DFT results

Sn-doped polar orthorhombic Hf0.5Zr0.5O2 (Pca2₁) with Sn on 6.25% of cation sites, (111) film at +2% biaxial strain, one quasi-random Hf15Zr15Sn2O64 cell, uniform polarization reversal with the polar and spacer layers swapping roles by LDA (remark: not checked against measurements; another path to the same state is lower) -> switching barrier 87.6 meV per formula unit
wurtzite AlN with Mg on 8.33% of the cation sites and Si on 8.33% of the cation sites, (0001) film at -1% biaxial strain, one quasi-random Al40Mg4Si4N48 cell, lowest unconstrained path found for polarization reversal in 48 formula units by r2SCAN+rVV10 (remark: not checked against measurements) -> switching barrier 86.7 meV per formula unit
polar orthorhombic (Pca21) HfO2 with Sr on 6.25% of the cation sites and compensating vacancies on 3.12% of the O sites, (001) film at 0% biaxial strain, one quasi-random Hf30Sr2O62 cell, lowest unconstrained path found for polarization reversal in 32 formula units by r²SCAN (remark: not checked against measurements) -> switching barrier 28.9 meV per formula unit
Be-doped polar orthorhombic ZrO2 (Pca2₁) with Be on 3.12% of cation sites and charge-compensating vacancies on 1.56% of O sites, (111) film at -2% biaxial strain, one quasi-random Zr31BeO63 cell, lowest unconstrained path found for polarization reversal in 32 formula units by r2SCAN+rVV10 (remark: not checked against measurements; the path passes a structure below both polar states) -> switching barrier 19.3 meV per formula unit
polar orthorhombic (Pca21) HfO2 with Y on 6.25% of the cation sites and compensating vacancies on 1.56% of the O sites, (111) film at 0% biaxial strain, one quasi-random Hf30Y2O63 cell, uniform polarization reversal through the tetragonal structure by LDA (remark: not checked against measurements) -> switching barrier 60.9 meV per formula unit, energy of the reversed state relative to the start, with the dopants left in place 16.3 meV per formula unit, spontaneous polarization (half the charge switched along c) 51.7 μC/cm²
Pca2₁ Hf0.5Zr0.5O2 with Al on 12.5% and W on 6.25% of the cation sites, stress-free, one quasi-random Hf13Zr13Al4W2O64 cell, uniform polarization reversal with oxygen crossing the cation planes, through Pbcm by GGA-PBEsol (remark: not checked against measurements) -> switching barrier 153.9 meV per formula unit, energy of the reversed state relative to the start, with the dopants left in place 1.5 meV per formula unit, spontaneous polarization (half the charge switched along c) 81.0 μC/cm²
Mg/Hf co-substituted wurtzite AlN with cation-site fractions of 16.7% Mg and 16.7% Hf, (0001) film at -2% biaxial strain, one quasi-random Al32Mg8Hf8N48 cell, lowest unconstrained path found for polarization reversal in 48 formula units by LDA (remark: not checked against measurements) -> switching barrier 70.8 meV per formula unit
In-doped polar orthorhombic ZrO2 (Pca2₁) with In on 6.25% of cation sites and charge-compensating vacancies on 1.56% of O sites, (111) film at +2% biaxial strain, one quasi-random Zr30In2O63 cell, lowest unconstrained path found for polarization reversal in 32 formula units by LDA (remark: not checked against measurements; its saddle is one of uniform reversal) -> switching barrier 11.7 meV per formula unit
polar orthorhombic (Pca21) Hf0.75Zr0.25O2 with Mg on 6.25% of the cation sites and compensating vacancies on 3.12% of the O sites, stress-free, one quasi-random Hf23Zr7Mg2O62 cell, lowest unconstrained path found for polarization reversal in 32 formula units by r²SCAN (remark: not checked against measurements) -> switching barrier 32.4 meV per formula unit
polar orthorhombic (Pca21) HfO2 with Sc on 6.25% of the cation sites and compensating vacancies on 1.56% of the O sites, (111) film at -2% biaxial strain, one quasi-random Hf30Sc2O63 cell, lowest unconstrained path found for polarization reversal in 32 formula units by GGA-PBEsol (remark: not checked against measurements) -> switching barrier 30.6 meV per formula unit
Ba-doped polar orthorhombic HfO2 (Pca2₁) with Ba on 6.25% of cation sites and charge-compensating vacancies on 3.12% of O sites, (001) film at -2% biaxial strain, one quasi-random Hf30Ba2O62 cell, uniform polarization reversal with oxygen crossing the cation planes, through Pbcm by r²SCAN (remark: not checked against measurements) -> switching barrier 132.7 meV per formula unit, energy of the reversed state relative to the start, with the dopants left in place 0.0 meV per formula unit, spontaneous polarization (half the charge switched along c) 60.5 μC/cm²
Mg/Si co-substituted wurtzite Al0.75Sc0.25N with cation-site fractions of 2.08% Mg and 2.08% Si, stress-free, one quasi-random Al34Sc12SiMgN48 cell, uniform polarization reversal through the layered hexagonal structure by HSE06 on r2SCAN+rVV10 geometries (remark: not checked against measurements) -> switching barrier 119.9 meV per formula unit
Zn/Si co-substituted wurtzite AlN with cation-site fractions of 16.7% Zn and 16.7% Si, (0001) film at 0% biaxial strain, one quasi-random Al32Zn8Si8N48 cell, uniform polarization reversal through the layered hexagonal structure by HSE06 on r2SCAN+rVV10 geometries (remark: not checked against measurements) -> switching barrier 510.2 meV per formula unit
La-doped polar orthorhombic HfO2 (Pca2₁) with La on 6.25% of cation sites and charge-compensating vacancies on 1.56% of O sites, (111) film at 0% biaxial strain, one quasi-random Hf30La2O63 cell, uniform polarization reversal with oxygen crossing the cation planes, through Pbcm by r2SCAN+rVV10 (remark: not checked against measurements) -> switching barrier 153.5 meV per formula unit, energy of the reversed state relative to the start, with the dopants left in place 5.9 meV per formula unit, spontaneous polarization (half the charge switched along c) 66.4 μC/cm², spontaneous polarization (normal to the film) 38.6 μC/cm²
Mg/Si co-substituted wurtzite AlN with cation-site fractions of 16.7% Mg and 16.7% Si, (0001) film at -3% biaxial strain, one quasi-random Al32Mg8Si8N48 cell, lowest unconstrained path found for polarization reversal in 48 formula units by r²SCAN (remark: not checked against measurements) -> switching barrier 85.5 meV per formula unit
Pca2₁ Hf0.5Zr0.5O2 with Mg on 3.12% and W on 3.12% of the cation sites, stress-free, one quasi-random Hf15Zr15MgWO64 cell, uniform polarization reversal through the tetragonal structure by r2SCAN+rVV10 (remark: not checked against measurements; the tetragonal structure is no minimum here, so the path may pass by others) -> switching barrier 54.3 meV per formula unit, energy of the reversed state relative to the start, with the dopants left in place 0.0 meV per formula unit, spontaneous polarization (half the charge switched along c) 53.2 μC/cm²